Calculated properties

crystal & system & theory & remark & ΔE$_{vac}$ vs. the unmodified surface (referenced to the potential deep in the slab) [eV] \\
\hline
dimer-reconstructed Si(100)-(2×1) surface, each dimer atom capped by one H, after uptake of 3.4 HCl nm⁻² & surface area of 1.18 nm² per cell & r2SCAN+rVV10 & a rebuilt layer, which a real surface needn't reach; this method missed its lab check on level shifts & 0.50 \\